Calculations on the (1 1 0) K₂Se₅ surface (C2/m, #12) (film 12.3 angstroms in thickness) with TM yield an ionization potential (IP) of 3.46 eV.
Calculations on As substituting for Sn in GeSi3C3Sn (Pm) (1 in 4) with r²SCAN+SOC yield a ΔE_sub of 0.83 eV.
With mBEEF, we obtain for a neutral v_Zr center in N₄Ti₂VZr (F222, #22) (relative to the pure elements, supercell of 32 atoms) (remark: doubtful: it includes the strain energy of another functional's geometry) an energy of formation of 3.35 eV.
Calculations on a Sb_Sn center (next to 6 S) in NbS₃SeSn (P3m1, #156) (1 of 6 replaced) with HSE06+D3(BJ) yield a density of states within about 0.4 eV of the Fermi energy of 0.342 states/eV per atom.
Calculations on the (10-10) Br₆Ca₂Pb surface (P-31m, #162) (film 12.6 angstroms in thickness) with DFT (PBEsol) yield a conduction band minimum below the vacuum level of 2.77 eV.
Calculations on a neutral As vacancy (site 2 of 7) in In3Al5PAs7 (Pm) (32-atom cell, from the pure elements) with hybrid DFT (HSE06) (remark: doubtful: it includes the strain energy of another functional's geometry) yield an energy of formation of 3.67 eV.
With r²SCAN+SOC, we obtain for a neutral Mo vacancy (8-fold site) in TiMo (Pmmn) (32-atom cell, Ti-rich) (remark: doubtful: it includes the strain energy of another functional's geometry) an energy of formation of 2.46 eV.
Calculations on Co₅Pt₂RhV₄ (Cm, #8) with MACE-MPA-0 (machine-learned potential) yield a G_VRH of 95.34 GPa, an E_VRH of 248.2 GPa, a highest zone-center phonon frequency of the computed cell of 257.3 cm^-1, an enthalpy of mixing ΔH_mix from the Cmmm end members V₂Rh₃Pt and V₂Co₃Pt of 0.556 meV/atom, a ν_VRH of 0.302 and a v_L (polycrystal) of 5.555 km s⁻¹.
Calculations on a (001)-cut slab of Mg₂O₃Zn (~13 Å thick ({100} of the parent cubic lattice), outermost Zn replaced by Cd) with hybrid DFT (HSE06) yield a calculated direct band gap of 2.736 eV.
Calculations on Ca₄In₃ (R-3, #148) with DFT (PBEsol) (remark: without LO-TO splitting) yield a highest phonon wavenumber at q = 0 (without LO–TO splitting) of 230 cm^-1.
With hybrid DFT (HSE06), we obtain for a F_O center (next to 2 Cr, 1 Sc and 1 Zn) in CrO₄ScZn (Imma, #74) (1 of 16 replaced) a calculated largest E_g near the Fermi energy of 1.318 eV, a calculated HOMO-LUMO gap of 0.625 eV, a total spin moment m_s of the cell of 1 μB and a highest spin magnetic moment among all atomic sites of 3.135 μB.
With DFT (PBEsol), we obtain for P substituting for S (site 2 of 2) in Sc6Se2S3 (C2/m) (1 in 9) a density of states within about 0.4 eV of the Fermi energy of 0.491 states/eV per atom.